Calculated properties

r2SCAN run on zirconium niobium aluminum carbide ZrNb₃Al₂C₂ [P3m1], external pressure of 6 GPa finished: relative change in volume ΔV/V_0 = -3.234 %
revPBE run on hafnium zirconium oxide HfZr₃O₈ [P4/mmm], external pressure of 5 GPa finished: calculated energy band gap = 3.44 eV
BLYP run on vanadium tantalum oxide VTaO₄ [Cmmm] finished: electronic density of states near the Fermi level (within about 0.2 eV) = 0.504 states/eV per atom, near-E_F spin polarization = 94.04 %, highest spin magnetic moment among all atomic sites = 1.743 μ_B
PBE+U run on europium cadmium selenide Eu₂CdSe₃ [Pnma] finished: calculated gap between occupied and unoccupied bands at the sampled k-points (may overestimate the band gap, reported as 0 below 0.1 eV) = 1.07 eV
PBE run on TaSbO₅ [I4mm] (remark: doubtful) finished: hole effective mass m_h* harmonically averaged over directions = 1.541 m₀
HSE06 run on calcium lead titanium oxide CaPbTi₂O₆ [Pmm2] finished: calculated energy band gap = 3.89 eV
r²SCAN+D3(BJ) run on Hf₃Zr₂S₅Te₅ [P3m1], +1.5% (0001) biaxial strain, out-of-plane dimension fixed finished: average nearest-neighbor distance = 2.694 Å, d_min(Te–first shell) = 2.856 Å, maximum distance from Te to its first-shell neighbors = 2.917 Å
PET-OMat-S (machine-learned potential) run on CsCl-type BeTi finished: volume per atom = 12.6 A^3/atom
PBEsol run on GeSi₅N₈ [I4̄], (110) plane strained biaxially by +1% finished: calculated energy band gap = 3.44 eV
HSE06@PBE run on lead bismuth tantalum oxide Pb₂BiTaO₆ [Amm2] finished: calculated energy band gap = 2.37 eV
PBEsol+U run on calcium strontium titanium oxide Ca₂SrTi₃O₉ [Amm2] finished: calculated energy band gap = 2.38 eV
SevenNet-0 (machine-learned potential) run on cobalt platinum nickel silicide CoPtNi₂Si₄ [Pm], +2.4% (001) biaxial strain, out-of-plane dimension fixed finished: strain energy per atom = 15.89 meV atom⁻¹, average of the two in-plane principal stresses (tension taken as positive) = 7.750 GPa
PBE run on barium calcium ruthenium oxide BaCaRuO₄ [I4mm] finished: electronic density of states near the Fermi level (within about 0.2 eV) = 0.514 states/eV per atom
PBE0 run on cubic BaTiO₃ finished: calculated energy band gap = 3.86 eV; vs experimental value: band gap = 3.41 eV (thermal gap from high-temperature equilibrium conductivity (above 600 C), conductivity minimum vs PO2)
LDA run on Ti₄CN₃ [C2/m] finished: enthalpy of formation = -2.12 eV atom⁻¹
PET-OMat-S (machine-learned potential) run on Pt₂Ni₂GeSi₃ [Pm], (001) plane strained biaxially by +1.6% finished: strain energy per atom = 5.053 meV atom⁻¹, average of the two in-plane principal stresses (tension taken as positive) = 3.508 GPa